Calculated properties

a-HfO2 on a-SiO2, O vacancy with added 2 H (charge -2; 1.1 Å into the amorphous HfO2 from the interface; nearest its centre are H at 0.9 Å, H at 1.1 Å and Hf at 1.6 Å) in a stack by PBEsol on HSE06 geometries (remark: atoms' shifts narrowly missed their lab check; one small model of the interface) => defect-induced initial-state Hf 4f CLS of a single atom at 1.6 Å from the centre of the defect -0.91 eV, defect-induced initial-state Si 2p CLS of a single atom at 2.2 Å from the centre of the defect -1.21 eV, defect-induced initial-state Hf 4f CLS of a single atom at 2.4 Å from the centre of the defect -0.51 eV, defect-induced initial-state O 1s CLS of a single atom at 2.6 Å from the centre of the defect -0.30 eV, defect-induced O 1s BE shift without final-state effects (one atom 2.9 Å from the defect center, lower signed value of the 2 site types there) -0.55 eV, initial-state O 1s BE shift due to the defect for the atom with the higher of 2 distinct values 2.9 Å from its center -0.40 eV
HfO2/SiO2 gate stack on Si0.75Ge0.25(001) biaxially strained to Si, interstitial H (charge 0; spin moment 1 μB; 1.4 Å into the amorphous SiO2 from the Si0.75Ge0.25/SiO2 interface at the channel's upper face; nearest its centre are H at 0.0 Å, Si at 1.5 Å and O at 2.5 Å) in a stack by PBEsol on HSE06 geometries (remark: atoms' shifts narrowly missed their lab check; one small model of the interface; the alloy is an ordered stand-in) => defect-induced initial-state Hf 4f CLS of a single atom at 4.2 Å from the centre of the defect 0.00 eV
a-HfO2 on a-In3GaZn2O8, O vacancy with added NH (charge +2; 0.4 Å into the amorphous In3GaZn2O8 from the interface; nearest its centre are H at 1.7 Å, N at 1.7 Å and O at 1.9 Å) in a stack by PBEsol on HSE06 geometries (remark: atoms' shifts narrowly missed their lab check; one small model of the interface; includes a wider rearrangement of the stack; the passivant doesn't stay bonded at the defect; a lower structure may be missing) => defect-induced initial-state Hf 4f CLS of a single atom at 2.8 Å from the centre of the defect 0.20 eV, defect-induced initial-state O 1s CLS of a single atom at 3.1 Å from the centre of the defect 2.11 eV, defect-induced initial-state Hf 4f CLS of a single atom at 3.1 Å from the centre of the defect 0.10 eV, defect-induced initial-state Zn 2p CLS of a single atom at 3.2 Å from the centre of the defect 0.52 eV, defect-induced initial-state O 1s CLS of a single atom at 3.2 Å from the centre of the defect 0.17 eV, defect-induced initial-state O 1s CLS of a single atom at 3.3 Å from the centre of the defect 0.23 eV